Calculated properties

MoSi2 in I4/mmm, no. 139, C11b-type structure, isotropic in-plane tensile strain in (100), perpendicular lattice spacing optimized by r²SCAN (remark: past the first instability in r2SCAN) -> εzz at εxx = εyy = 10% -4.5 %, εzz at εxx = εyy = 12% -5.8 %, εzz at εxx = εyy = 13% -6.6 %, εzz at εxx = εyy = 13.5% -7.0 %, εzz at εxx = εyy = 14% -7.7 %
AlN in P63mc, ordered alloy with Mg on 1 of 8 Al sites, wurtzite structure, neutral Al7MgN8 cell of symmetry P3m1, in shear on (10-10) along [-12-10], other stresses relaxed by r²SCAN -> strain along the plane normal under 1.4% shear 0.0 %, strain along the plane normal under 3.5% shear 0.1 %, strain along the plane normal under 7% shear 0.4 %, strain along the plane normal under 10.5% shear 0.9 %, strain along the plane normal under 14% shear 1.4 %, strain along the plane normal under 17.5% shear 2.0 %
WSi2 in I4/mmm, no. 139, C11b structure, (010)[100] shear, all other stress components relaxed by r²SCAN -> strain along the plane normal under 1.4% shear 0.0 %, strain along the plane normal under 3.5% shear 0.1 %, strain along the plane normal under 7% shear 0.4 %, strain along the plane normal under 10.5% shear 1.0 %, strain along the plane normal under 14% shear 1.8 %
Ta in Im-3m, no. 229, stretched equally in all directions within (110), thickness unconstrained by r²SCAN -> εzz at εxx = εyy = 0.8% -0.9 %, εzz at εxx = εyy = 2% -2.1 %, εzz at εxx = εyy = 4% -4.6 %, εzz at εxx = εyy = 6% -7.1 %